First-principles data

Calculations on CaCu2O2 (I41/amd) with r²SCAN yield a calculated density of 5.07 g/cm^3, a decomposition energy ΔEd (compound minus competing phases) of 70 meV atom⁻¹ and a cohesive energy of 4.65 eV/atom.

Calculations on GeO2 (Pna21) with r2SCAN+rVV10 yield a calculated density of 3.94 g/cm^3, a decomposition energy ΔEd (compound minus competing phases) of 129 meV atom⁻¹ and a cohesive energy of 5.03 eV/atom. When GeO2 (phase not stated) is measured, the cohesive energy is 5.01 eV per atom (heats of formation). When GeO2 (rutile, P42/mnm) is measured, the density is 6.286 g/cm³ (293 K, X-ray).

Calculations on PbLaSe (P4/nmm) with r²SCAN yield a calculated density of 7.90 g/cm^3, a cohesive energy of 4.57 eV/atom and a DOS at the Fermi level of 0.512 per eV per atom.

With r2SCAN+U, we obtain for Li2VO3 (Cmcm) a calculated density of 3.12 g/cm^3 and a decomposition energy ΔEd (compound minus competing phases) of 35 meV atom⁻¹.